Calculated properties

Formula, Symmetry, Case, Functional, Remark, Result, measured
NiSi2, Fm-3m, -, r2SCAN+rVV10, -, DOS within ~0.4 eV of E_F 0.267 states/eV per atom, -
clinoenstatite-type MgGeO3(001), -, 7.7 Å thick layer, PBE+D3(BJ), -, EA 4.86 eV, -
B2 AlNi(110), Pm-3m, 18.4 Å thick layer, DFT-PBEsol, -, DOS within ~0.2 eV of E_F 0.466 states/eV per atom, -
B3 BeTe, -, "antimony atom occupying a tellurium lattice site, 1 out of 16", RPBE+D3, -, theoretical widest band gap in the vicinity of the Fermi level 2.819 eV; theoretical HOMO-LUMO gap 0.000 eV, undoped BeTe (F-43m): band gap = 2.8 eV
ZrHfLa2O7, Imma, -, MACE-MPA-0 (machine-learned potential), -, B_0 167 GPa, -
Ga5P4Sb, Imm2, -, MACE-MPA-0 (machine-learned potential), -, shear modulus (VRH average) 39.45 GPa; Young's modulus (Voigt–Reuss–Hill average) 100.2 GPa, -
HfSr2O4(010), Pbam, 5.2 Å thick layer, DFT-PBE, -, EA 1.63 eV, -
IrPd2Ni3Si3, Amm2, -, DFT (LDA), doubtful: it includes the strain energy of another functional's geometry, mixing enthalpy with respect to P-62m PdNiSi and P-62m IrNiSi 2.255 meV/atom, -
InGaN2, I-42d, "(110) surface, 5.1 Å film", DFT-PBEsol, -, valence band maximum below the vacuum level 5.13 eV, -
AlGa2NAs2(100), I-4m2, 3.7 Å thick layer, DFT (LDA), -, EA 4.52 eV, -
Al6SbP2As3(10-10), P31m, 12.0 Å thick layer, PET-OMAD-S+D3(BJ) (machine-learned potential), -, surface formation energy 1.07 J m⁻², -
ordered Hf0.5Ti0.5GeSi(110), F222, 4.4 Å thick layer, DFT-PBE, -, DOS within ~0.2 eV of E_F 0.600 states/eV per atom, -
NiPdPtCo, Pmmm, -, DFT-PBE, -, DOS within ~0.4 eV of E_F 1.370 states/eV per atom; degree of spin polarisation around E_F -64.03 %; largest local spin magnetic moment μ_spin 2.018 μ_B, -
A15 Nb3Ge, -, "neutral vacancy on the niobium sublattice, supercell size: 32 atoms, chemical potential limit: Nb-rich", DFT-PBE, doubtful: it includes the strain energy of another functional's geometry, defect formation enthalpy ΔH_f 1.49 eV, -
GaIn2Se4, -, "neutral vacancy on the selenium sublattice (next to 1 Ga) in a sheet, 28-atom supercell", DFT-PBEsol, -, out-of-plane distance between the outermost atoms 10.22 Å; largest displacement magnitude among host-lattice atoms 1.378 Å, -
Al5Mo(10-10), P6322, 12.8 Å thick layer, DFT-r2SCAN, -, DOS within ~0.2 eV of E_F 0.319 states/eV per atom, -